TlInMnSnI6 (R3) by PBEsol -> direction-averaged hole mass mh (harmonic mean) 0.440 m0, largest single-site spin moment (m_max) 4.157 μ_B
ZnGa2S2TeSe (P1), +1.6% [001] uniaxial strain by SCAN+rVV10 -> 50th-percentile optical transition energy 5.370 eV
Fe2Pd5 (C2/c) by PBEsol -> D(E) averaged from about 0.4 eV below to about 0.4 eV above EF 0.860 states/eV per atom, spin polarization near the Fermi level -55.05 %, largest single-site spin moment (m_max) 3.123 μ_B
MnPtCuAl (F-43m), spin-parallel state by PBEsol -> net magnetization 0.94 μB per atom
Ti5Cu3Co2 (P3m1) by r²SCAN -> average volume per atom 14.3 Å3/atom
Ce2N2Cl5 (Cmmm) by HSE06 -> D(E) averaged from about 0.2 eV below to about 0.2 eV above EF 0.743 states/eV per atom
Cs2Mg2Zn6As3P3 (Fmm2), Fmm2-type order, 57% pairs of dissimilar atoms by PET-OMat-S (machine-learned potential) -> ΔHf -0.42 eV per atom
HI3 (P21/m) by PBEsol+D3(BJ) -> computed minimum direct band gap 0.743 eV
Nb7Sn (I4/mmm) by r²SCAN -> density 8.644 g/cm3, average distance from each atom to its closest neighbor 2.844 Å, length of lattice vector a 4.691 Å, c-axis length 13.43 Å, average distance from the Sn site to its 8 nearest neighbors 2.941 Å
MoRu6Co3 (P3m1), biaxial ε∥ = +2%, (10-10) plane by HSE06 -> computed bandgap 0.00 eV
TaNbS4 (P1) by vdW-DF-cx (remark: doubtful: it includes the strain energy of another functional's geometry) -> ΔHf -1.39 eV per atom
Y2ScInN4 (Pmm2) by HSE06 -> energy relative to the Pmmm ordering -21.62 meV per atom
zirconia (ZrO2) (P42/nmc), +0.75% [100]/[001] shear strain by r²SCAN -> me* 0.83 m0
Ag2Al2S3Te (C2), +1.6% uniaxial strain along [001] by HSE06 (remark: doubtful) -> direction-averaged hole mass mh (harmonic mean) 1.249 m0
HfVPt2Se8 (P2/m), ferromagnetic by rev-vdW-DF2 (remark: doubtful: it includes the strain energy of another functional's geometry) -> ΔHf -0.60 eV per atom
C8H18N2O4 (C2/m) by HSE06+BSE -> binding energy Eb of the lowest-energy direct exciton 3.686 eV, lowest bright exciton energy 5.646 eV, refractive index n at 589 nm with electron-hole interaction 1.598